Calculated properties

Crystal & Symmetry & Functional & Theoretical E$_g$ (direct) [eV] & Theoretical band-gap energy (incl. SOC) [eV] & Theoretical smallest direct gap including spin–orbit coupling (SOC) [eV] \\
\hline
Li2LaAtO6 & R-3 & hybrid DFT (HSE06) & 3.24 & 3.10 & 3.30 \\